formula; space group; system; theory; remark; highest zone-center phonon [cm⁻¹]
TiS2; #164; cell parameters taken from TiSe2; PBE+D3(BJ); without LO-TO splitting; 338
NaYF4; #166; -; SevenNet-0 (machine-learned potential); without LO-TO splitting; 433